Simulation summary

| Formula | Space group | Case | Method | Result |
|---|---|---|---|---|
| ordered Cd₀.₂₅Zn₀.₇₅Se₀.₁₂₅S₀.₆₂₅Te₀.₂₅ | Cmm2 | +1% biaxial strain in the (001) plane | Stillinger-Weber (force field) | energy relative to the unstrained cell 1.799 meV/atom; mean in-plane stress, positive in tension 1.208 GPa |
| copper bismuth oxide (CuBiO₂) | P4mm | at 4 GPa | PBE | density of states within about 0.2 eV of the Fermi level 0.189 states/eV per atom; mean Fermi velocity 5.241 10⁵ m/s |
| ordered Hf₀.₂Zr₀.₈O₂ | I4/m | +1.5% biaxial strain in the (001) plane, other dimensions held | PET-OMat-S+D3(BJ) (machine-learned potential) | energy relative to the unstrained cell 9.339 meV/atom; mean in-plane stress, positive in tension 8.904 GPa |
| palladium nickel silicide (PdNi₃Si₂) | P3̄m1 | - | PBE | volume 11.9 Å³ per atom |
| Ge2ZrHfO6 | Pmm2 | - | MACE-MPA-0 (machine-learned potential) | energy of formation -2.43 eV per atom |
| cobalt nickel silicide (CoNiSi₂) | P2₁ | - | WC | density of states within about 0.2 eV of the Fermi level 0.418 states/eV per atom |
| ordered Ga₁.₅Al₀.₅O₃ | Cm | +3% uniaxial strain along [001] | PBEsol | volume 10.4 Å³ per atom |
| gallium scandium oxide (GaScO₃) | P3m1 | - | PBEsol | energy of formation -2.62 eV per atom |